Computed values

According to DFT (PBEsol), trigonal BaCdO2 in P3_121, trigonal has an average high-frequency dielectric constant of 4.552 and a long-wavelength index of refraction (isotropic average) of 2.134.

At the DFT (PBEsol) level, monoclinic Sr2ZnSi3 in Cm, monoclinic (constrained to the Sr2ZnAl3 lattice) (remark: doubtful: a control may not isolate what it is meant to, or may not be quite as described) shows a density of states N(E) averaged over approximately EF ± 0.2 eV of 0.451 states/eV per atom, a polarization-averaged intraband plasma energy of 3.553 eV and a bulk resistivity × MFP, directional mean of 21.58 10⁻¹⁶ Ω m².

At the DFT (PBEsol) level, hexagonal HfTiSi in P-62m, hexagonal shows a compression modulus of 153 GPa.

At the DFT (PBEsol) level, orthorhombic Lu2O3 in Pnma, orthorhombic (constrained to the Y2O3 lattice) shows a static dielectric constant ε0 of 45.3. In the lab, unstrained Lu2O3 (Ia-3) shows a static permittivity of 12.9 (polycrystal, 298 K).